{"formula": "SnZnNb4C2(11-20) surface", "sg": "P-6m2, #187", "case": "4.8-Å-thick slab", "xc": "r2SCAN meta-GGA", "E_surf [J m⁻²]": 2.17}
{"formula": "Bi2Ba2O2Se3", "sg": "C2/m, #12", "case": "magnesium replacing bismuth, 1 out of 6", "xc": "HSE06 hybrid DFT", "remark": "doubtful: it includes the strain energy of another functional's geometry", "substitution energy [eV]": -0.52}
{"formula": "Al4Ni3Ti(100) surface", "sg": "I4/mmm, #139", "case": "3.9-Å-thick slab", "xc": "DFT (PBEsol)", "electronic density of states near the Fermi level (within about 0.2 eV) [states/eV per atom]": 0.942, "electron spin polarization in an energy window around E_F [%]": 15.74, "highest spin magnetic moment among all atomic sites [μB]": 0.504}
{"formula": "Zn2Cd8SeS7Te2", "sg": "C2, #5", "xc": "r2SCAN meta-GGA", "harmonic mean of the directional hole effective masses [m_0]": 0.612, "enthalpy of mixing ΔH_mix from the Imm2 end members Cd4ZnS4Te and Cd4ZnSe4Te [meV atom⁻¹]": 1.057}
{"formula": "Zn6MgTe7", "sg": "R3m, #160", "xc": "HSE06 hybrid DFT", "computed largest gap near E_F [eV]": 2.241, "computed occupied-unoccupied gap [eV]": 2.241}
{"formula": "Cu2BaP4(010) surface", "sg": "Fddd, #70", "case": "5.0-Å-thick slab", "xc": "HSE12s", "remark": "doubtful: it includes the strain energy of another functional's geometry", "E_surf [J m⁻²]": 0.65}
{"formula": "Ag4Zn2Al", "sg": "Cmmm", "case": "neutral Zn-on-Al antisite, 28-atom cell", "xc": "r2SCAN meta-GGA", "remark": "doubtful", "electronic density of states near the Fermi level (within about 0.4 eV) [states/eV per atom]": 0.267}
{"formula": "ZnNi6Hf", "sg": "P-6m2, #187", "xc": "r2SCAN meta-GGA", "compression modulus [GPa]": 190}